DFT results

HSE06 gives Ag1 F4 Lu1 (No. 62) a net moment of 0.00 μB/atom.
r²SCAN+rVV10 predicts that Bi1 Cd1 Cl1 O2 (No. 11) has a net moment of 0.00 μB/atom.